DFT results

At the r2SCAN level, KLiAgAs (space group R3m) shows a volume of 25.2 Å³/atom.
According to PET-OMat-S (machine-learned potential), Ti2PtAl3 (space group P63/mmc) has a volume of 15.8 Å³/atom.